First-principles data

solid Os(C7H8)(C6H8) (C7H8 has SMILES Cc1ccccc1, C6H8 has SMILES C1=CCCC=C1), molecular crystal, SG P-1, 2 f.u./primitive cell, hypothetical packing modeled on the Ru analog; r²SCAN-D4//rev-vdW-DF2 (remark: the same calculation in rev-vdW-DF2 missed its lab check on differences between like compounds; melting and decomposition are ignored; this method overstates metal-organics' vapor pressures, on average over tenfold); log10 of the vapor pressure in Pa (25 °C) 0.7; log10 of the vapor pressure in Pa (50 °C) 1.9; log10 of the vapor pressure in Pa (100 °C) 3.8; log10 of the vapor pressure in Pa (150 °C) 5.3; sublimation temperature at a vapor pressure of 1 Torr 328 K
solid phase of Ru(C5H5)(CO)2Cl, P21/c molecular crystal with 4 formula units in the primitive unit cell; rev-vdW-DF2 (remark: this method missed its lab check on differences between like compounds; melting and decomposition are ignored; this method overstates metal-organics' vapor pressures, on average over tenfold; this functional's sublimation energies depend on the pseudopotentials); log10 of the vapor pressure in Pa (25 °C) -1.2; log10 of the vapor pressure in Pa (50 °C) 0.1; log10 of the vapor pressure in Pa (100 °C) 2.1; log10 of the vapor pressure in Pa (150 °C) 3.7; sublimation temperature at a vapor pressure of 1 Torr 373 K
solid phase of Mg(C5H5)2, molecular crystal, SG P21/c, 2 f.u./primitive cell, hypothetical packing modeled on the Fe analog; r²SCAN+rVV10//rev-vdW-DF2 (remark: the same calculation in rev-vdW-DF2 missed its lab check on differences between like compounds; melting and decomposition are ignored; a very soft mode may overstate the entropy and pressure); log10 of the vapor pressure in Pa (0 °C) -1.0; log10 of the vapor pressure in Pa (25 °C) 0.3; log10 of the vapor pressure in Pa (50 °C) 1.3; log10 of the vapor pressure in Pa (100 °C) 3.1; sublimation temperature at a vapor pressure of 1 Torr 344 K
solid phase of Mn(SiCl3)(CO)5, P21/c molecular crystal with 8 formula units in the primitive unit cell; r²SCAN-D4//rev-vdW-DF2 (remark: the same calculation in rev-vdW-DF2 missed its lab check on differences between like compounds; melting and decomposition are ignored; this method overstates metal-organics' vapor pressures, on average over tenfold; a very soft mode may overstate the entropy and pressure); log10 of the vapor pressure in Pa (-25 °C) -1.0; log10 of the vapor pressure in Pa (25 °C) 1.9; log10 of the vapor pressure in Pa (75 °C) 3.9; sublimation temperature at a vapor pressure of 1 Torr 303 K
solid Hf2(C6H18N4Si)2(NMe2)4 (C6H18N4Si has SMILES CN(C)[Si]([N-2])(N(C)C)N(C)C), P21/c molecular crystal with 2 formula units in the primitive unit cell; rev-vdW-DF2 (remark: this method missed its lab check on differences between like compounds; melting and decomposition are ignored; this method overstates metal-organics' vapor pressures, on average over tenfold; this functional's sublimation energies depend on the pseudopotentials); log10 of the vapor pressure in Pa (25 °C) -11.2; log10 of the vapor pressure in Pa (175 °C) -0.4; log10 of the vapor pressure in Pa (225 °C) 1.7; log10 of the vapor pressure in Pa (275 °C) 3.4; sublimation temperature at a vapor pressure of 1 Torr 511 K
solid Ta(C2H6Te)Cl5 (C2H6Te has SMILES C[Te]C), molecular crystal, space group Cmc21, 2 formula units per primitive cell; r²SCAN-D4//rev-vdW-DF2 (remark: the same calculation in rev-vdW-DF2 missed its lab check on differences between like compounds; melting and decomposition are ignored; this method overstates metal-organics' vapor pressures, on average over tenfold); log10 of the vapor pressure in Pa (25 °C) 0.7; log10 of the vapor pressure in Pa (75 °C) 2.9; log10 of the vapor pressure in Pa (125 °C) 4.5; log10 of the vapor pressure in Pa (175 °C) 5.7; sublimation temperature at a vapor pressure of 1 Torr 329 K
solid Ni(C7H14NS2)2 (C7H14NS2 has SMILES CCCN(CCC)C(=S)[S-]), molecular crystal in P-1 with Z = 2 in the primitive cell, ordered approximant of a disordered structure; PBE0-D4//rev-vdW-DF2 (remark: the same calculation in rev-vdW-DF2 missed its lab check on differences between like compounds; melting and decomposition are ignored; this method overstates metal-organics' vapor pressures, on average over tenfold; a very soft mode may overstate the entropy and pressure); log10 of the vapor pressure in Pa (25 °C) -8.1; log10 of the vapor pressure in Pa (200 °C) 2.3; log10 of the vapor pressure in Pa (250 °C) 4.0; log10 of the vapor pressure in Pa (300 °C) 5.3; sublimation temperature at a vapor pressure of 1 Torr 469 K
solid Al2(C7H13N2)2(Me)4 (C7H13N2 has SMILES CC(C)[N-]C1=NCCC1), P21/c molecular crystal with 2 formula units in the primitive unit cell; PBE0-D4//rev-vdW-DF2 (remark: the same calculation in rev-vdW-DF2 missed its lab check on differences between like compounds; melting and decomposition are ignored; this method overstates metal-organics' vapor pressures, on average over tenfold); log10 of the vapor pressure in Pa (25 °C) -0.8; log10 of the vapor pressure in Pa (50 °C) 0.7; log10 of the vapor pressure in Pa (100 °C) 3.1; log10 of the vapor pressure in Pa (150 °C) 4.9; sublimation temperature at a vapor pressure of 1 Torr 351 K
solid Cu(C15H21N2)2 (C15H21N2 has SMILES CN=C(C=C(C)[N-]CC(C)C)c1ccccc1), C2/c molecular crystal with 2 formula units in the primitive unit cell; r²SCAN-D4//rev-vdW-DF2 (remark: the same calculation in rev-vdW-DF2 missed its lab check on differences between like compounds; melting and decomposition are ignored; this method overstates metal-organics' vapor pressures, on average over tenfold); log10 of the vapor pressure in Pa (25 °C) -6.0; log10 of the vapor pressure in Pa (150 °C) 2.1; log10 of the vapor pressure in Pa (200 °C) 4.1; log10 of the vapor pressure in Pa (250 °C) 5.7; sublimation temperature at a vapor pressure of 1 Torr 424 K
crystalline Cu(acac)2, P21/c molecular crystal with 2 formula units in the primitive unit cell; r²SCAN-D4//rev-vdW-DF2 (remark: the same calculation in rev-vdW-DF2 missed its lab check on differences between like compounds; melting and decomposition are ignored; this method overstates metal-organics' vapor pressures, on average over tenfold; a very soft mode may overstate the entropy and pressure); log10 of the vapor pressure in Pa (25 °C) -4.5; log10 of the vapor pressure in Pa (100 °C) -0.1; log10 of the vapor pressure in Pa (150 °C) 2.0; log10 of the vapor pressure in Pa (200 °C) 3.6; sublimation temperature at a vapor pressure of 1 Torr 428 K
solid phase of Sc(C5H5)3, molecular crystal, space group P212121, 4 formula units per primitive cell, hypothetical packing copied from the Yb analogue; rev-vdW-DF2 (remark: this method missed its lab check on differences between like compounds; melting and decomposition are ignored; this method overstates metal-organics' vapor pressures, on average over tenfold; this functional's sublimation energies depend on the pseudopotentials); log10 of the vapor pressure in Pa (25 °C) -4.2; log10 of the vapor pressure in Pa (125 °C) 0.7; log10 of the vapor pressure in Pa (175 °C) 2.4; log10 of the vapor pressure in Pa (225 °C) 3.6; sublimation temperature at a vapor pressure of 1 Torr 440 K
solid Mo(C4H6)3 (C4H6 has SMILES C=CC=C), molecular crystal, space group P63/m, 2 formula units per primitive cell, an ordered model of a disordered crystal; r²SCAN-D4//rev-vdW-DF2 (remark: the same calculation in rev-vdW-DF2 missed its lab check on differences between like compounds; melting and decomposition are ignored; this method overstates metal-organics' vapor pressures, on average over tenfold); log10 of the vapor pressure in Pa (25 °C) 0.2; log10 of the vapor pressure in Pa (75 °C) 2.2; log10 of the vapor pressure in Pa (125 °C) 3.7; log10 of the vapor pressure in Pa (175 °C) 4.9; sublimation temperature at a vapor pressure of 1 Torr 345 K